DFT results

Al3InP2As2 (Cm)
functional: HSEsol
theoretical band gap: 2.06 eV